DFT results

Task: estimate the ωB97X-D3(BJ) result for the gas-phase protolysis Sn(CH3)4 + CH3CH2OH → Sn(CH3CH2O)(CH3)3 + CH4.
Answer: entropy of activation at 298 K and 1 bar (singlet pathway, from separated reactants) -159.5 J/(mol K) and zero-point energy correction to the activation enthalpy from separated reactants (singlet pathway) -6.9 kJ/mol

Task: estimate the ωB97X-D3(BJ) result for the vapor-phase conversion of HfH3F and SiH4 into HfH4 and SiH3F by exchange of ligands.
Answer: entropy of activation at 298 K and 1 bar (singlet pathway, from separated reactants) -122.9 J/(mol K) and zero-point energy correction to the activation enthalpy from separated reactants (singlet pathway) 6.3 kJ/mol

Q: What does ωB97X-D3(BJ) give for the gas-phase protolysis Ni(EtCp)2 + CH3OH → Ni(CH3O)(EtCp) + EtCpH (EtCpH: 1-ethylcyclopentadiene)?
A: The ΔS‡(298 K, 1 bar) from separated reactants on the triplet surface is -169.7 J/(mol K) and the ZPE term in the triplet-channel enthalpy barrier referenced to infinitely separated reactants is -7.9 kJ/mol.

Q: What does ωB97X-D3(BJ) give for the O-atom transfer Pt(CH3)2(CO)2(g) + N2O(g) → PtO(CH3)2(CO)2(g) + N2(g)?
A: The entropy of activation at 298 K and 1 bar (singlet pathway, from separated reactants) is -123.8 J/(mol K) and the zero-point energy correction to the activation enthalpy from separated reactants (singlet pathway) is -9.3 kJ/mol.

Task: estimate the ωB97X-D3(BJ) result for the gas-phase conversion of TaBr4Cl to TaBr3Cl2 via protonolysis by HCl with release of HBr.
Answer: entropy of activation at 298 K and 1 bar (singlet pathway, from separated reactants) -142.8 J/(mol K) and zero-point energy correction to the activation enthalpy from separated reactants (singlet pathway) -3.5 kJ/mol

Task: estimate the ωB97X-D3(BJ) result for the gas-phase oxidative addition Ru(tmm)(CO)2 + H2S → RuH(tmm)(SH)(CO)2 (tmm: trimethylenemethane).
Answer: ΔS‡(298 K, 1 bar) from separated reactants on the triplet surface -130.7 J/(mol K) and ZPE term in the triplet-channel enthalpy barrier referenced to infinitely separated reactants -9.4 kJ/mol

Q: What does ωB97X-D3(BJ) give for the gas-phase silylation reaction VOCl3 + Si2Cl6 → VO(SiCl3)Cl2 + SiCl4?
A: The entropy of activation at 298 K and 1 bar (singlet pathway, from separated reactants) is -195.9 J/(mol K) and the zero-point energy correction to the activation enthalpy from separated reactants (singlet pathway) is 2.2 kJ/mol.

Q: What does ωB97X-D3(BJ) give for the gas-phase abstraction Ir(EtCp)(CO)2 + H → Ir(cyclo[C(CH2CH2)CHCHCHCH])(CO)2 + H2?
A: The ΔS‡(298 K, 1 bar) relative to separated reactants on the doublet surface is -98.3 J/(mol K) and the ZPVE term in the enthalpy barrier for the doublet channel with respect to infinitely separated reactants is -6.8 kJ/mol.